{"compound": "PbSO", "space_group": "P213", "method": "SevenNet-0 (machine-learned potential)", "shear modulus (VRH average) [GPa]": 6.05, "VRH Young's modulus [GPa]": 17.60, "maximum phonon frequency at Γ (simulation cell) [cm⁻¹]": 413.7, "Poisson's ratio (Hill)": 0.454, "longitudinal sound speed in the polycrystalline material [km s⁻¹]": 3.069, "isotropic aggregate V_S [km s⁻¹]": 0.891}